First-principles data

gaseous LuEt3 by PBE0-D3(BJ) -> distance from the central Lu to the ligand C atom 2.277 angstrom, IAO partial charge of the central Lu atom 1.18 e, QTAIM atomic charge q(Lu) at the central atom 1.93 e
gaseous LuMe, name: methyllutetium by ωB97X-D3(BJ) -> interatomic distance d(Lu-C) 2.236 angstrom
gaseous LuMe3⁻, doublet, anion of: trimethyllutetium by ωB97X-D3(BJ) -> distance from the lutetium centre to a ligand carbon atom 2.340 angstrom, θ(C–Lu–C) 106 deg